| Crystal | Symmetry | Theory | Remark | Result | expt. |
|---|---|---|---|---|---|
| spinel Sc₂ZnS₄ | - | DFT (r2SCAN) | - | lattice thermal conductivity along a at 300 K by the Boltzmann equation in r2SCAN 8.98 W/(m K); lattice thermal conductivity along b at 300 K by the Boltzmann equation in r2SCAN 8.98 W/(m K); lattice thermal conductivity along c at 300 K by the Boltzmann equation in r2SCAN 8.98 W/(m K); free path beyond which half of the heat is carried at 300 K by the Boltzmann equation in r2SCAN 130.3 nm; mean lattice thermal conductivity with one isotope of each element at 300 K by the Boltzmann equation in r2SCAN 9.08 W/(m K); share of the heat-carrying phonons' scattering that is by four-phonon collisions at 300 K by the Boltzmann equation in r2SCAN 6.3 % | - |
| Y4Al4O11 | P1 | DFT (r2SCAN) | - | lattice thermal conductivity along a at 300 K by the Boltzmann equation in r2SCAN 9.26 W/(m K); lattice thermal conductivity along b at 300 K by the Boltzmann equation in r2SCAN 7.57 W/(m K); lattice thermal conductivity along c at 300 K by the Boltzmann equation in r2SCAN 10.38 W/(m K); free path beyond which half of the heat is carried at 300 K by the Boltzmann equation in r2SCAN 98.4 nm; mean lattice thermal conductivity with one isotope of each element at 300 K by the Boltzmann equation in r2SCAN 9.07 W/(m K); share of the heat-carrying phonons' scattering that is by four-phonon collisions at 300 K by the Boltzmann equation in r2SCAN 3.1 % | - |
| ordered Mg₀.₅Zn₀.₅O | P3m1, trigonal | DFT (r2SCAN) | - | lattice thermal conductivity along a at 300 K by the Boltzmann equation in r2SCAN 51.36 W/(m K); lattice thermal conductivity along b at 300 K by the Boltzmann equation in r2SCAN 51.36 W/(m K); lattice thermal conductivity along c at 300 K by the Boltzmann equation in r2SCAN 36.11 W/(m K); free path beyond which half of the heat is carried at 300 K by the Boltzmann equation in r2SCAN 85.4 nm; mean lattice thermal conductivity with one isotope of each element at 300 K by the Boltzmann equation in r2SCAN 50.42 W/(m K); share of the heat-carrying phonons' scattering that is by four-phonon collisions at 300 K by the Boltzmann equation in r2SCAN 7.0 % | - |
| Mg14CdZnO16 | P4/mmm | DFT (r2SCAN) | - | lattice thermal conductivity along a at 300 K by the Boltzmann equation in r2SCAN 15.58 W/(m K); lattice thermal conductivity along b at 300 K by the Boltzmann equation in r2SCAN 15.58 W/(m K); lattice thermal conductivity along c at 300 K by the Boltzmann equation in r2SCAN 15.98 W/(m K); free path beyond which half of the heat is carried at 300 K by the Boltzmann equation in r2SCAN 166.1 nm; mean lattice thermal conductivity with one isotope of each element at 300 K by the Boltzmann equation in r2SCAN 16.20 W/(m K); share of the heat-carrying phonons' scattering that is by four-phonon collisions at 300 K by the Boltzmann equation in r2SCAN 4.5 % | - |
| GaMg₂AgSe₄ | I-42m, tetragonal | r2SCAN+rVV10 | - | lattice thermal conductivity along a at 300 K by the Boltzmann equation in r2SCAN 2.44 W/(m K); lattice thermal conductivity along b at 300 K by the Boltzmann equation in r2SCAN 2.44 W/(m K); lattice thermal conductivity along c at 300 K by the Boltzmann equation in r2SCAN 2.27 W/(m K); free path beyond which half of the heat is carried at 300 K by the Boltzmann equation in r2SCAN 55.9 nm; mean lattice thermal conductivity with one isotope of each element at 300 K by the Boltzmann equation in r2SCAN 2.42 W/(m K); share of the heat-carrying phonons' scattering that is by four-phonon collisions at 300 K by the Boltzmann equation in r2SCAN 24.8 % | - |
| TiGdSbO₆ | P312, trigonal | DFT (r2SCAN) | without scattering by spins | lattice thermal conductivity along a at 300 K by the Boltzmann equation in r2SCAN 7.46 W/(m K); lattice thermal conductivity along b at 300 K by the Boltzmann equation in r2SCAN 7.46 W/(m K); lattice thermal conductivity along c at 300 K by the Boltzmann equation in r2SCAN 6.06 W/(m K); mean lattice thermal conductivity with one isotope of each element at 300 K by the Boltzmann equation in r2SCAN 7.04 W/(m K); lattice thermal conductivity in its best direction at 300 K by the Boltzmann equation in r2SCAN 7.46 W/(m K) | - |
| In₃CuSe₅ | P1, triclinic | DFT (r2SCAN) | - | lattice thermal conductivity along a at 300 K by the Boltzmann equation in r2SCAN 2.91 W/(m K); lattice thermal conductivity along b at 300 K by the Boltzmann equation in r2SCAN 3.20 W/(m K); lattice thermal conductivity along c at 300 K by the Boltzmann equation in r2SCAN 3.43 W/(m K); free path beyond which half of the heat is carried at 300 K by the Boltzmann equation in r2SCAN 84.3 nm; mean lattice thermal conductivity with one isotope of each element at 300 K by the Boltzmann equation in r2SCAN 3.13 W/(m K); share of the heat-carrying phonons' scattering that is by four-phonon collisions at 300 K by the Boltzmann equation in r2SCAN 12.8 % | - |
| Cu3VTe2Se2 | Cmm2 | r2SCAN+rVV10 | - | lattice thermal conductivity along a at 300 K by the Boltzmann equation in r2SCAN 7.20 W/(m K); lattice thermal conductivity along b at 300 K by the Boltzmann equation in r2SCAN 6.61 W/(m K); lattice thermal conductivity along c at 300 K by the Boltzmann equation in r2SCAN 6.43 W/(m K); free path beyond which half of the heat is carried at 300 K by the Boltzmann equation in r2SCAN 104.1 nm; mean lattice thermal conductivity with one isotope of each element at 300 K by the Boltzmann equation in r2SCAN 6.89 W/(m K); share of the heat-carrying phonons' scattering that is by four-phonon collisions at 300 K by the Boltzmann equation in r2SCAN 10.8 % | - |
| Pd₃Ta₂Se₈ | Pbam, orthorhombic | r2SCAN+rVV10 | - | lattice thermal conductivity along a at 300 K by the Boltzmann equation in r2SCAN 2.84 W/(m K); lattice thermal conductivity along b at 300 K by the Boltzmann equation in r2SCAN 2.15 W/(m K); lattice thermal conductivity along c at 300 K by the Boltzmann equation in r2SCAN 20.66 W/(m K); free path beyond which half of the heat is carried at 300 K by the Boltzmann equation in r2SCAN 85.1 nm; mean lattice thermal conductivity with one isotope of each element at 300 K by the Boltzmann equation in r2SCAN 8.85 W/(m K); share of the heat-carrying phonons' scattering that is by four-phonon collisions at 300 K by the Boltzmann equation in r2SCAN 7.0 % | - |
| B3 ZnO | - | DFT (r2SCAN) | - | lattice thermal conductivity along a at 300 K by the Boltzmann equation in r2SCAN 53.18 W/(m K); lattice thermal conductivity along b at 300 K by the Boltzmann equation in r2SCAN 53.18 W/(m K); lattice thermal conductivity along c at 300 K by the Boltzmann equation in r2SCAN 53.18 W/(m K); free path beyond which half of the heat is carried at 300 K by the Boltzmann equation in r2SCAN 122.6 nm; mean lattice thermal conductivity with one isotope of each element at 300 K by the Boltzmann equation in r2SCAN 59.76 W/(m K); share of the heat-carrying phonons' scattering that is by four-phonon collisions at 300 K by the Boltzmann equation in r2SCAN 13.5 % | ZnO (P63mc): thermal conductivity 54 W/(m K) (single crystal, along c, 300 K); ZnO (wurtzite, P63mc): thermal conductivity 60 W/(m K) (in the basal plane) |
| InBiBa₂S₅ | Cmc2₁, orthorhombic | DFT (r2SCAN) | - | lattice thermal conductivity along a at 300 K by the Boltzmann equation in r2SCAN 2.35 W/(m K); lattice thermal conductivity along b at 300 K by the Boltzmann equation in r2SCAN 0.82 W/(m K); lattice thermal conductivity along c at 300 K by the Boltzmann equation in r2SCAN 0.93 W/(m K); free path beyond which half of the heat is carried at 300 K by the Boltzmann equation in r2SCAN 16.7 nm; mean lattice thermal conductivity with one isotope of each element at 300 K by the Boltzmann equation in r2SCAN 1.37 W/(m K); share of the heat-carrying phonons' scattering that is by four-phonon collisions at 300 K by the Boltzmann equation in r2SCAN 10.6 % | - |
| ZnMg₂O₃ | P-3m1, trigonal | DFT (r2SCAN) | - | lattice thermal conductivity along a at 300 K by the Boltzmann equation in r2SCAN 14.30 W/(m K); lattice thermal conductivity along b at 300 K by the Boltzmann equation in r2SCAN 14.30 W/(m K); lattice thermal conductivity along c at 300 K by the Boltzmann equation in r2SCAN 9.01 W/(m K); free path beyond which half of the heat is carried at 300 K by the Boltzmann equation in r2SCAN 13.0 nm; mean lattice thermal conductivity with one isotope of each element at 300 K by the Boltzmann equation in r2SCAN 13.00 W/(m K); share of the heat-carrying phonons' scattering that is by four-phonon collisions at 300 K by the Boltzmann equation in r2SCAN 9.2 % | - |
| PbAg₂O₂ | C2/c, monoclinic | DFT (r2SCAN) | - | lattice thermal conductivity along a at 300 K by the Boltzmann equation in r2SCAN 2.95 W/(m K); lattice thermal conductivity along b at 300 K by the Boltzmann equation in r2SCAN 1.75 W/(m K); lattice thermal conductivity along c at 300 K by the Boltzmann equation in r2SCAN 3.11 W/(m K); free path beyond which half of the heat is carried at 300 K by the Boltzmann equation in r2SCAN 13.4 nm; mean lattice thermal conductivity with one isotope of each element at 300 K by the Boltzmann equation in r2SCAN 2.43 W/(m K); share of the heat-carrying phonons' scattering that is by four-phonon collisions at 300 K by the Boltzmann equation in r2SCAN 18.5 % | - |
| SnAl₄O₈ | C2/m, monoclinic | DFT (r2SCAN) | - | lattice thermal conductivity along a at 300 K by the Boltzmann equation in r2SCAN 14.01 W/(m K); lattice thermal conductivity along b at 300 K by the Boltzmann equation in r2SCAN 30.85 W/(m K); lattice thermal conductivity along c at 300 K by the Boltzmann equation in r2SCAN 17.06 W/(m K); free path beyond which half of the heat is carried at 300 K by the Boltzmann equation in r2SCAN 50.3 nm; mean lattice thermal conductivity with one isotope of each element at 300 K by the Boltzmann equation in r2SCAN 21.25 W/(m K); share of the heat-carrying phonons' scattering that is by four-phonon collisions at 300 K by the Boltzmann equation in r2SCAN 3.6 % | - |
| BaCu2SnS4 | P3121 | DFT (r2SCAN) | - | lattice thermal conductivity along a at 300 K by the Boltzmann equation in r2SCAN 1.90 W/(m K); lattice thermal conductivity along b at 300 K by the Boltzmann equation in r2SCAN 1.90 W/(m K); lattice thermal conductivity along c at 300 K by the Boltzmann equation in r2SCAN 1.82 W/(m K); free path beyond which half of the heat is carried at 300 K by the Boltzmann equation in r2SCAN 69.6 nm; mean lattice thermal conductivity with one isotope of each element at 300 K by the Boltzmann equation in r2SCAN 1.87 W/(m K); share of the heat-carrying phonons' scattering that is by four-phonon collisions at 300 K by the Boltzmann equation in r2SCAN 8.3 % | - |
| AlHg₂CuTe₄ | Pmn2₁, orthorhombic | DFT (r2SCAN) | - | lattice thermal conductivity along a at 300 K by the Boltzmann equation in r2SCAN 1.40 W/(m K); lattice thermal conductivity along b at 300 K by the Boltzmann equation in r2SCAN 0.90 W/(m K); lattice thermal conductivity along c at 300 K by the Boltzmann equation in r2SCAN 1.07 W/(m K); free path beyond which half of the heat is carried at 300 K by the Boltzmann equation in r2SCAN 64.8 nm; mean lattice thermal conductivity with one isotope of each element at 300 K by the Boltzmann equation in r2SCAN 1.13 W/(m K); share of the heat-carrying phonons' scattering that is by four-phonon collisions at 300 K by the Boltzmann equation in r2SCAN 27.0 % | - |
| HgK₄P₂ | R-3m, rhombohedral | r2SCAN+rVV10 | - | lattice thermal conductivity along a at 300 K by the Boltzmann equation in r2SCAN 1.48 W/(m K); lattice thermal conductivity along b at 300 K by the Boltzmann equation in r2SCAN 1.48 W/(m K); lattice thermal conductivity along c at 300 K by the Boltzmann equation in r2SCAN 1.45 W/(m K); free path beyond which half of the heat is carried at 300 K by the Boltzmann equation in r2SCAN 30.3 nm; mean lattice thermal conductivity with one isotope of each element at 300 K by the Boltzmann equation in r2SCAN 1.47 W/(m K); share of the heat-carrying phonons' scattering that is by four-phonon collisions at 300 K by the Boltzmann equation in r2SCAN 9.9 % | - |
| Sc₂SeS₂ | Immm, orthorhombic | DFT (r2SCAN) | - | lattice thermal conductivity along a at 300 K by the Boltzmann equation in r2SCAN 12.85 W/(m K); lattice thermal conductivity along b at 300 K by the Boltzmann equation in r2SCAN 9.68 W/(m K); lattice thermal conductivity along c at 300 K by the Boltzmann equation in r2SCAN 7.43 W/(m K); free path beyond which half of the heat is carried at 300 K by the Boltzmann equation in r2SCAN 36.1 nm; mean lattice thermal conductivity with one isotope of each element at 300 K by the Boltzmann equation in r2SCAN 10.12 W/(m K); share of the heat-carrying phonons' scattering that is by four-phonon collisions at 300 K by the Boltzmann equation in r2SCAN 13.5 % | - |
| PuBr3-type DyCl₃ | - | r2SCAN+rVV10 | - | lattice thermal conductivity along a at 300 K by the Boltzmann equation in r2SCAN 5.32 W/(m K); lattice thermal conductivity along b at 300 K by the Boltzmann equation in r2SCAN 0.93 W/(m K); lattice thermal conductivity along c at 300 K by the Boltzmann equation in r2SCAN 3.27 W/(m K); free path beyond which half of the heat is carried at 300 K by the Boltzmann equation in r2SCAN 24.9 nm; mean lattice thermal conductivity with one isotope of each element at 300 K by the Boltzmann equation in r2SCAN 3.20 W/(m K); share of the heat-carrying phonons' scattering that is by four-phonon collisions at 300 K by the Boltzmann equation in r2SCAN 6.7 % | - |
| defect chalcopyrite Al₂HgTe₄ | - | r2SCAN+rVV10 | - | lattice thermal conductivity along a at 300 K by the Boltzmann equation in r2SCAN 1.92 W/(m K); lattice thermal conductivity along b at 300 K by the Boltzmann equation in r2SCAN 1.92 W/(m K); lattice thermal conductivity along c at 300 K by the Boltzmann equation in r2SCAN 1.83 W/(m K); free path beyond which half of the heat is carried at 300 K by the Boltzmann equation in r2SCAN 82.8 nm; mean lattice thermal conductivity with one isotope of each element at 300 K by the Boltzmann equation in r2SCAN 1.91 W/(m K); share of the heat-carrying phonons' scattering that is by four-phonon collisions at 300 K by the Boltzmann equation in r2SCAN 13.0 % | - |
| NbSe₄ | P-1, triclinic | r2SCAN+rVV10 | without scattering by electrons | lattice thermal conductivity along a at 300 K by the Boltzmann equation in r2SCAN 1.52 W/(m K); lattice thermal conductivity along b at 300 K by the Boltzmann equation in r2SCAN 1.72 W/(m K); lattice thermal conductivity along c at 300 K by the Boltzmann equation in r2SCAN 12.35 W/(m K); mean lattice thermal conductivity with one isotope of each element at 300 K by the Boltzmann equation in r2SCAN 5.11 W/(m K); lattice thermal conductivity in its best direction at 300 K by the Boltzmann equation in r2SCAN 12.35 W/(m K) | - |
| ZnCu₂SiTeS₃ | Pmn2₁, orthorhombic | DFT (r2SCAN) | - | lattice thermal conductivity along a at 300 K by the Boltzmann equation in r2SCAN 5.43 W/(m K); lattice thermal conductivity along b at 300 K by the Boltzmann equation in r2SCAN 5.12 W/(m K); lattice thermal conductivity along c at 300 K by the Boltzmann equation in r2SCAN 6.92 W/(m K); free path beyond which half of the heat is carried at 300 K by the Boltzmann equation in r2SCAN 186.1 nm; mean lattice thermal conductivity with one isotope of each element at 300 K by the Boltzmann equation in r2SCAN 5.92 W/(m K); share of the heat-carrying phonons' scattering that is by four-phonon collisions at 300 K by the Boltzmann equation in r2SCAN 12.8 % | - |
| SnSbTe₃ | P2₁/m, monoclinic | r2SCAN+rVV10 | without scattering by electrons; metallic, and in good metals electrons carry most of the heat; the lattice part leaves out scattering by electrons, so may be too high | lattice thermal conductivity along a at 300 K by the Boltzmann equation in r2SCAN 2.07 W/(m K); lattice thermal conductivity along b at 300 K by the Boltzmann equation in r2SCAN 2.23 W/(m K); lattice thermal conductivity along c at 300 K by the Boltzmann equation in r2SCAN 0.61 W/(m K); mean lattice thermal conductivity with one isotope of each element at 300 K by the Boltzmann equation in r2SCAN 1.65 W/(m K); lattice thermal conductivity in its best direction at 300 K by the Boltzmann equation in r2SCAN 2.23 W/(m K) | - |
| chalcopyrite BeSiAs₂ | - | DFT (r2SCAN) | - | lattice thermal conductivity along a at 300 K by the Boltzmann equation in r2SCAN 123.45 W/(m K); lattice thermal conductivity along b at 300 K by the Boltzmann equation in r2SCAN 123.45 W/(m K); lattice thermal conductivity along c at 300 K by the Boltzmann equation in r2SCAN 124.75 W/(m K); free path beyond which half of the heat is carried at 300 K by the Boltzmann equation in r2SCAN 383.6 nm; mean lattice thermal conductivity with one isotope of each element at 300 K by the Boltzmann equation in r2SCAN 125.09 W/(m K); share of the heat-carrying phonons' scattering that is by four-phonon collisions at 300 K by the Boltzmann equation in r2SCAN 13.9 % | - |
| Al₂YErO₆ | Pmc2₁, orthorhombic | DFT (r2SCAN) | - | lattice thermal conductivity along a at 300 K by the Boltzmann equation in r2SCAN 9.41 W/(m K); lattice thermal conductivity along b at 300 K by the Boltzmann equation in r2SCAN 9.92 W/(m K); lattice thermal conductivity along c at 300 K by the Boltzmann equation in r2SCAN 8.46 W/(m K); free path beyond which half of the heat is carried at 300 K by the Boltzmann equation in r2SCAN 94.3 nm; mean lattice thermal conductivity with one isotope of each element at 300 K by the Boltzmann equation in r2SCAN 9.32 W/(m K); share of the heat-carrying phonons' scattering that is by four-phonon collisions at 300 K by the Boltzmann equation in r2SCAN 3.5 % | - |
| ordered CuBTe₀.₅S₁.₅ | C2, monoclinic | DFT (r2SCAN) | - | lattice thermal conductivity along a at 300 K by the Boltzmann equation in r2SCAN 5.80 W/(m K); lattice thermal conductivity along b at 300 K by the Boltzmann equation in r2SCAN 4.92 W/(m K); lattice thermal conductivity along c at 300 K by the Boltzmann equation in r2SCAN 5.79 W/(m K); free path beyond which half of the heat is carried at 300 K by the Boltzmann equation in r2SCAN 97.0 nm; mean lattice thermal conductivity with one isotope of each element at 300 K by the Boltzmann equation in r2SCAN 5.60 W/(m K); share of the heat-carrying phonons' scattering that is by four-phonon collisions at 300 K by the Boltzmann equation in r2SCAN 8.2 % | - |
| SnCdCu₂Te₂Se₂ | Fmm2, orthorhombic | DFT (r2SCAN) | without scattering by electrons | lattice thermal conductivity along a at 300 K by the Boltzmann equation in r2SCAN 4.44 W/(m K); lattice thermal conductivity along b at 300 K by the Boltzmann equation in r2SCAN 4.30 W/(m K); lattice thermal conductivity along c at 300 K by the Boltzmann equation in r2SCAN 3.64 W/(m K); mean lattice thermal conductivity with one isotope of each element at 300 K by the Boltzmann equation in r2SCAN 4.16 W/(m K); lattice thermal conductivity in its best direction at 300 K by the Boltzmann equation in r2SCAN 4.44 W/(m K) | - |
| Ca3Ga3N5 | P-1 | DFT (r2SCAN) | - | lattice thermal conductivity along a at 300 K by the Boltzmann equation in r2SCAN 4.27 W/(m K); lattice thermal conductivity along b at 300 K by the Boltzmann equation in r2SCAN 3.45 W/(m K); lattice thermal conductivity along c at 300 K by the Boltzmann equation in r2SCAN 3.93 W/(m K); free path beyond which half of the heat is carried at 300 K by the Boltzmann equation in r2SCAN 35.5 nm; mean lattice thermal conductivity with one isotope of each element at 300 K by the Boltzmann equation in r2SCAN 3.75 W/(m K); share of the heat-carrying phonons' scattering that is by four-phonon collisions at 300 K by the Boltzmann equation in r2SCAN 13.2 % | - |
| CaGeO₃ wollastonite | - | DFT (r2SCAN) | - | lattice thermal conductivity along a at 300 K by the Boltzmann equation in r2SCAN 2.88 W/(m K); lattice thermal conductivity along b at 300 K by the Boltzmann equation in r2SCAN 2.74 W/(m K); lattice thermal conductivity along c at 300 K by the Boltzmann equation in r2SCAN 2.37 W/(m K); free path beyond which half of the heat is carried at 300 K by the Boltzmann equation in r2SCAN 42.2 nm; mean lattice thermal conductivity with one isotope of each element at 300 K by the Boltzmann equation in r2SCAN 2.68 W/(m K); share of the heat-carrying phonons' scattering that is by four-phonon collisions at 300 K by the Boltzmann equation in r2SCAN 17.5 % | - |
| scheelite-type SmAsO₄ | - | DFT (r2SCAN) | - | lattice thermal conductivity along a at 300 K by the Boltzmann equation in r2SCAN 9.90 W/(m K); lattice thermal conductivity along b at 300 K by the Boltzmann equation in r2SCAN 9.90 W/(m K); lattice thermal conductivity along c at 300 K by the Boltzmann equation in r2SCAN 7.08 W/(m K); free path beyond which half of the heat is carried at 300 K by the Boltzmann equation in r2SCAN 46.5 nm; mean lattice thermal conductivity with one isotope of each element at 300 K by the Boltzmann equation in r2SCAN 9.12 W/(m K); share of the heat-carrying phonons' scattering that is by four-phonon collisions at 300 K by the Boltzmann equation in r2SCAN 2.6 % | - |
| Cu₂NdLa₃Ba₂O₁₀ | Amm2, orthorhombic | r2SCAN+rVV10 | without scattering by spins | lattice thermal conductivity along a at 300 K by the Boltzmann equation in r2SCAN 3.76 W/(m K); lattice thermal conductivity along b at 300 K by the Boltzmann equation in r2SCAN 3.27 W/(m K); lattice thermal conductivity along c at 300 K by the Boltzmann equation in r2SCAN 3.42 W/(m K); mean lattice thermal conductivity with one isotope of each element at 300 K by the Boltzmann equation in r2SCAN 3.49 W/(m K); lattice thermal conductivity in its best direction at 300 K by the Boltzmann equation in r2SCAN 3.76 W/(m K) | - |
| ordered CdSnSb₀.₅P₁.₅ | C2, monoclinic | DFT (r2SCAN) | - | lattice thermal conductivity along a at 300 K by the Boltzmann equation in r2SCAN 8.78 W/(m K); lattice thermal conductivity along b at 300 K by the Boltzmann equation in r2SCAN 7.84 W/(m K); lattice thermal conductivity along c at 300 K by the Boltzmann equation in r2SCAN 9.46 W/(m K); free path beyond which half of the heat is carried at 300 K by the Boltzmann equation in r2SCAN 265.6 nm; mean lattice thermal conductivity with one isotope of each element at 300 K by the Boltzmann equation in r2SCAN 9.01 W/(m K); share of the heat-carrying phonons' scattering that is by four-phonon collisions at 300 K by the Boltzmann equation in r2SCAN 15.0 % | - |